Ru (0001), bare, reaction [C5H14NSi]* + Ti(NMe2)4 → NMe2* + [C5H14NSi]Ti(NMe2)3* (Ti(NMe2)4 = tetrakis(dimethylamido)titanium) at a full inhibitor layer of (dimethylamino)trimethylsilane (bound by SiMe3(NMe2) → SiC5H14N* + ½ H2; 1.9 per nm²), 1.57 nm² cell, gas at 10 Pa
functional: transition-state theory on optB88-vdW//r2SCAN+rVV10
remark: not checked against measurements; from a constrained structure, not a true saddle; with estimated vibrations
log10 of the first-order rate constant for reaction of the adsorbed species, in s⁻¹, at 250 °C: -12.3

Cu (111), bare, reaction Hf(NEtMe)4 → Hf(NEtMe)3* + NEtMe* (Hf(NEtMe)4 = tetrakis(ethylmethylamido)hafnium) at a full inhibitor layer of 3-hexyne (bound by hexyne → C6H9* + ½ H2; 2.7 per nm²), less one molecule per cell,, 1.48 nm² cell, gas at 10 Pa
functional: transition-state theory on optB88-vdW//r2SCAN+rVV10
remark: not checked against measurements; the inhibitors move aside, over an unknown barrier; with estimated vibrations
log10 of the first-order rate constant for reaction of the adsorbed species, in s⁻¹, at 250 °C: -9.7

amorphous Al2O3 surface bearing 7.2 OH groups per nm², reaction O-H* + MoO2Cl2 → O-MoO2Cl* + HCl at a full inhibitor layer of isopropanol (bound by iPrOH + OH* → C3H7O* + H2O; 3.6 per nm²), less one molecule per cell,, 1.11 nm² cell, gas at 10 Pa
functional: transition-state theory on optB88-vdW//r2SCAN+rVV10
remark: not checked against measurements; one patch of a glass that a learned potential made; the slab has a lower form; with estimated vibrations
log10 of the first-order rate constant for reaction of the adsorbed species, in s⁻¹, at 400 °C: 5.3

methylated amorphous SiO2 (a model of SiOCH), with 2.8 Si-CH3 and 1.4 OH per nm², reaction O-[C3H9Si]* + SiH2(NEt2)2 → O-SiH2(NEt2)* + [C3H9Si]NEt2 (SiH2(NEt2)2 = bis(diethylamino)silane) at a full inhibitor layer of (dimethylamino)trimethylsilane (bound by SiMe3(NMe2) + H* → SiC3H9* + C2H7N; 0.7 per nm²), 1.45 nm² cell, gas at 10 Pa
functional: transition-state theory on rev-vdW-DF2//r2SCAN+rVV10
remark: not checked against measurements; an unconfirmed saddle; one patch of a glass that a learned potential made; the slab may have a lower form; with estimated vibrations
log10 of the first-order rate constant for reaction of the adsorbed species, in s⁻¹, at 250 °C: -6.7

W (110), bare, reaction Hf(NMe2)4 → Hf(NMe2)3* + NMe2* (Hf(NMe2)4 = tetrakis(dimethylamido)hafnium) at a full inhibitor layer of butanal (bound by butanal → C4H7O* + ½ H2; 4.0 per nm²), 1.48 nm² cell, gas at 10 Pa
functional: transition-state theory on optB88-vdW//r2SCAN+rVV10
remark: not checked against measurements; a higher saddle may lie on the way; the inhibitors move aside, over an unknown barrier; with estimated vibrations
log10 of the first-order rate constant for reaction of the adsorbed species, in s⁻¹, at 250 °C: -24.7

a-Si3N4 with 4.3 F/nm² and 4.3 NH/nm², reaction F* + RuO4 → RuO4F* (bound by one of its O in the place of that F), 1.16 nm² cell, gas at 10 Pa
functional: transition-state theory on optB88-vdW//r2SCAN+rVV10
remark: r2SCAN+rVV10 missed its lab check on sticking probabilities; a higher saddle may lie on the way; its edge-sharing tetrahedra may be unusually reactive; one patch of a glass that a learned potential made; the slab has a lower form; with estimated vibrations
log10 of the first-order rate constant for reaction of the adsorbed species, in s⁻¹, at 250 °C: -2.8

amorphous HfO2 with 6.7 OH per nm², reaction O-H* + Ru(cymene)(chd) → O-Ru(chd)(cymene·H)* (Ru(cymene)(chd) = (1,3-cyclohexadiene)(p-cymene)ruthenium), 1.19 nm² cell, gas at 10 Pa
functional: transition-state theory on ωB97M-V//r2SCAN+rVV10
remark: r2SCAN+rVV10 missed its lab check on sticking probabilities; a lower path may exist; one patch of a glass that a learned potential made; with estimated vibrations
log10 of the first-order rate constant for reaction of the adsorbed species, in s⁻¹, at 250 °C: -8.5

hydroxylated m-ZrO2(-111) slab carrying 4.5 bridging OH per nm², reaction SiMe3(NMe2) → SiMe3* + NMe2* (SiMe3(NMe2) = (dimethylamino)trimethylsilane), 1.33 nm² cell, gas at 10 Pa
functional: transition-state theory on rev-vdW-DF2//r2SCAN+rVV10
remark: this method missed its lab check on sticking probabilities; includes a rearrangement of the surface; the saddle may be that of another motion; with estimated vibrations
log10 of the first-order rate constant for reaction of the adsorbed species, in s⁻¹, at 250 °C: -0.8

Mo (110), bare, reaction MoCp2H2 → MoH(C5H5)2* + H* (MoCp2H2 = bis(cyclopentadienyl)dihydridomolybdenum) at a full inhibitor layer of bis(dimethylamino)dimethylsilane (bound by SiMe2(NMe2)2 → SiC6H17N2* + ½ H2; 2.0 per nm²), 1.54 nm² cell, gas at 10 Pa
functional: transition-state theory on rev-vdW-DF2//r2SCAN+rVV10
remark: not checked against measurements; from a constrained structure, not a true saddle; the inhibitors move aside, over an unknown barrier; the top may be a constrained point on the way into the layer; with estimated vibrations
log10 of the first-order rate constant for reaction of the adsorbed species, in s⁻¹, at 250 °C: -3.9

H/Si(100)-(2×1) at one H per dimer atom, reaction RuCpEt(CO)2 → Ru(C5H5)(CO)2* + Et* (opening one of the surface's Si-Si bonds; RuCpEt(CO)2 = dicarbonyl(cyclopentadienyl)(ethyl)ruthenium), 1.18 nm² cell, gas at 10 Pa
functional: transition-state theory on rev-vdW-DF2//r2SCAN+rVV10
remark: this method missed its lab check on sticking probabilities; with estimated vibrations
log10 of the first-order rate constant for reaction of the adsorbed species, in s⁻¹, at 250 °C: -6.4

amorphous WO3 surface bearing 4.1 OH groups per square nanometer, a model of the native oxide on W metal, reaction aniline → NHPh* + H* (by N-H scission), 1.46 nm² cell, gas at 10 Pa
functional: transition-state theory on optB88-vdW//r2SCAN+rVV10
remark: r2SCAN+rVV10 missed its lab check on sticking probabilities; one patch of a glass that a learned potential made; with estimated vibrations
log10 of the first-order rate constant for reaction of the adsorbed species, in s⁻¹, at 250 °C: -3.5